HSE06//r2SCAN+rVV10 gives the initially clean β-Si₃N₄(101̄0) surface after adsorption of 0.8 HCl molecules per nm² (1.32 nm^2 surface supercell) (remark: a rebuilt layer, which a real surface needn't reach) a vacuum potential energy step change from the unmodified surface, relative to the deep-slab potential of -0.15 eV.
transition-state theory on r2SCAN+rVV10 gives the reaction O-H* + GeCl4 → O-GeCl3* + HCl on amorphous Si₂N₂O surface model with NH₂, OH and NH groups at respective areal densities of 1.7, 3.4 and 3.4 nm⁻² (1.18 nm² slab cell, gas phase at 10 Pa) (remark: this method missed its lab check on sticking probabilities; includes a surface proton's move; its edge-sharing tetrahedra may be unusually reactive; one patch of a glass that a learned potential made; the adsorbed by-product has given its proton to another atom; the slab has a lower form; with estimated vibrations) a base-10 logarithm of the per-site net rate in s⁻¹ at 150 °C, assuming no competing reactions of -1.6, a base-10 logarithm of the per-site net rate in s⁻¹ at 250 °C, assuming no competing reactions of -1.5, a base-10 logarithm of the per-site net rate in s⁻¹ at 350 °C, assuming no competing reactions of -1.4 and a base-10 logarithm of the per-site net rate in s⁻¹ at 450 °C, assuming no competing reactions of -1.3.
r2SCAN+rVV10 predicts that S_Sn in a puckered SnS single layer without substrate (remark: the same atoms are lower as another defect; one charge is never the lowest in HSE06 (negative U); an unsure charge correction; such values missed their lab check) has a (-2/-1) thermodynamic transition level above the valence band edge of 0.80 eV, a (-2/-1) thermodynamic transition level below the conduction band edge of 1.07 eV and a (-1/-2) charge transition level relative to the vacuum level of -4.15 eV.
rev-vdW-DF2 predicts that solid C9H27Ge3P (SMILES [CH3][Ge]([CH3])([CH3])[P]([Ge]([CH3])([CH3])[CH3])[Ge]([CH3])([CH3])[CH3]) (hypothetical molecular crystal, P21/c, primitive cell containing 4 f.u., structure prototype: the Si analog) has a mean Ge-P bond length of 2.333 Å, a mean Ge-C bond length of 1.970 Å, a shortest intermolecular H···H distance of 2.26 Å, a closest approach of phosphorus and hydrogen atoms in different molecules of 3.00 Å and a closest approach of carbon and hydrogen atoms in different molecules of 2.92 Å.
LAK on r2SCAN geometries predicts that an O atom (bonded to 2 In and 2 Zn; 3.80 Å from the defect) at interstitial H (charge -1; as a hydroxyl; nearest metals Zn at 2.5 Å, Zn at 2.6 Å, Zn at 2.6 Å, In at 2.9 Å and In at 2.9 Å) in amorphous oxide with a metal composition of In:Ga:Zn = 5:1:3 (remark: such values missed their lab check; a learned potential made the glass; metals trap two of the electrons, and in HSE06 such forms are almost never as stable as charge +1; includes a lasting rearrangement of the glass) has a ¹⁷O QCC (C_Q) of 2.71 MHz.
DFT-PBEsol predicts that the asymmetric [111] tilt grain boundary in fcc Ir with misorientation angle 19.1° and boundary planes (1̄ 5 4̄)/(1̄ 2 1̄) (remark: not checked against measurements) has a grain boundary formation energy of 2.14 J/m².
ωB97X-D3(BJ) predicts that gaseous SnH3(SH)⁻ (doublet, anion of: trihydrido(sulfanyl)tin) has a maximum Hirshfeld spin population (α − β) of one monoatomic hydrogen ligand on the central tin of 0.16 and a Hirshfeld spin population on the sulfanyl ligand of 0.29.
r2SCAN+rVV10 + transition-state theory with a kT/h prefactor predicts that an Ga3≡N• dangling bond near the SiO2/polar Al0.25Ga0.75N interfaces (0.9 Å into the Al0.25Ga0.75N from interface 2, the N face, (000-1), of Al0.25Ga0.75N against SiO2, total charge 0, reaction: N• + H2 → N-H + H) (remark: one path at one site in one model; a route with other bond changes is lower; a higher saddle may be missing; not checked against measurements) has a log₁₀ of the forward reaction rate (s⁻¹) including zero-point energy at 125 °C of -2.0, a log₁₀ of the forward reaction rate (s⁻¹) including zero-point energy at 400 °C of 4.3, a log10 kr (s⁻¹, ZPE-corrected, T = 125 °C) of -6.1 and a log10 kr (s⁻¹, ZPE-corrected, T = 400 °C) of 1.9.
one-shot HSE06 on r2SCAN+rVV10 orbitals and geometries gives a free-standing (011) film of 8 cation layers cut from polar orthorhombic (Pca21) ZrO2 (polar axis c, 1×2 cell, with 1 × (OH⁻ added on the positive face and H⁺ added on the negative face) per 76 Å² cell) (remark: not checked against measurements; includes the effect of the field from its faces' net charge; rough, as the bare film leaves this phase) a total-energy change per pair of compensating surface charges, relative to the bare film, with H₂O consumed (negative if favored) of 0.552 eV.
CCSD(T)//ωB97X-D3(BJ) gives the gas-phase dissociative ionization e⁻ + CrCp → Cr⁺ + Cp + 2 e⁻ (remark: not checked against measurements) a thermochemical onset at 0 K of 9.41 eV.
RPBE//rev-vdW-DF2 predicts that the reaction Ru(cod)(CO)2* → Ru(cod)(CO)* + CO* on Ru(0001) (cod: 1,5-cyclooctadiene) (remark: this method puts whole depositions too far uphill) has a ΔE_rxn (species adsorbed separately) of -0.46 eV.
rev-vdW-DF2 gives NO-covered Co/Si-terminated CoSi(100) (cell cross-section 1.17 nm^2) (remark: not checked against measurements; a forced packing, past saturation) an average chemisorption or physisorption energy per adsorbate at 15.4 per nm², negative if bound of -1.22 eV.
PBE0-D3(BJ)//ωB97X-D3(BJ) predicts that the gas-phase dissociative electron attachment e⁻ + ZrCl3(OEt) → ZrCl3⁻ + OEt (remark: not checked against measurements; a ground state's spin is unsure; a structure keeps a stray imaginary mode) has a thermochemical onset at 0 K of 3.54 eV.
ωB97M-V//ωB97X-D3(BJ) gives the gas-phase dissociative ionization e⁻ + SnMe2(iPr) → SnMe(iPr)⁺ + CH3 + 2 e⁻ (remark: not checked against measurements) a thermochemical onset at 0 K of 9.04 eV.
B3LYP-D4/C-PCM gives the third transition state in the aqueous cleavage of the Si-O bond of Si(OSiH3)2(OH)-OSiH3 (a cluster model of SiO2) by two HF (3 further explicit waters, etchant at 1 mol/L, its parts already together, associative path; at this point: Si-O breaks) an interatomic distance r(Si-O) for the bond to the departing group of 2.216 Å and a modulus of the imaginary frequency ωi of 101 cm⁻¹.
ωB97M-V without VV10//ωB97X-D3(BJ) gives gaseous VOF3 (name: trifluorooxovanadium) a magnitude of the dipole moment of 0.18 D.
r2SCAN+rVV10 gives one Kr atom in amorphous SiBCN with 8% H (modelled as Si28B24N54C8H10) (remark: not checked against measurements; the glass is a bond-switching model) a gas permeation barrier, taken as the maximum insertion energy along the easiest path through the glass with respect to the free gas (median of 5 supercells) of 2.20 eV and an E_perm incl. ZPE (top of easiest path through the glass vs. free gas, median of 5 cells) of 2.22 eV.
scalar-relativistic CCSD(T) predicts that an isolated neutral Sc–W atom pair (lowest state found, head-on (180° c.m. scattering), c.m. energies) (remark: not checked against measurements) has a distance of closest approach at 300 eV of 0.839 Å, a distance of closest approach at 1000 eV of 0.616 Å and a distance of closest approach at 3000 eV of 0.440 Å.
r2SCAN+rVV10 on rev-vdW-DF2 geometries gives an ordered monolayer of the thiol C8H18S (R-SH → RS* + ½ H2, R = octyl) on clean tantalum (110) surface (surface density 5.21 molecules per nm², 2 in each cell) (remark: this kind of calculation missed its lab check; such changes were mostly too negative) a work function shift relative to the uncoated surface of -2.78 eV.
PBE0-D3(BJ)//ωB97X-D3(BJ) predicts that the gas-phase electron-impact dissociative ionization CFCl₂I + e⁻ → F⁺ + CCl₂I + 2e⁻ has a thermochemical onset at 0 K of 21.67 eV.
DFT-HSE06 predicts that wurtzite GaN with 8.33% Zn and 4.17% Nb on the cation sublattice (no applied stress, one SQS realization with cell contents Ga₄₂Zn₄Nb₂N₄₈) (remark: this method missed its lab check) has a calculated electronic band gap (counting any defect levels) of 3.00 eV.
DFT-PBEsol predicts that the tetragonal P42/nmc phase of ZrO₂ with Mo substituting on 6.25% of the cation sublattice, charge-balanced by vacancies on 3.12% of the cation sites (no applied stress, one SQS realization with cell contents Zr₂₉Mo₂O₆₄) (remark: not checked against measurements) has a shortest lattice parameter of the pseudocubic cell of 5.070 Å, an intermediate pseudo-cubic cell parameter of 5.088 Å and a largest of the three pseudocubic cell lengths of 5.194 Å.
DFT-PBEsol gives off-center O on Si's site in NiSi2 [Fm-3m] (remark: not checked against measurements; the real crystal may never be dilute in its defects) a formation energy above that of the most favorable O site, at the Ni-rich extreme where the formation energy of a native defect falls to zero of 0.18 eV, a formation energy above that of the most favorable O site, at the Si-rich extreme where the formation energy of a native defect falls to zero of 1.91 eV and a formation energy relative to the most stable O site, at the midpoint of the chemical potential range of 0.85 eV.
r2SCAN+rVV10 predicts that a free-standing (001) film of 6 cation layers cut from antipolar orthorhombic (Pbca) HfO2 (indexed on a 10.0 × 5.2 × 5.0 Å cell, bare) (remark: the same calculation in HSE06 missed its lab check; the k-mesh can miss a band edge) has an ionisation energy from the bulk band edge (mean of both faces) of 7.88 eV.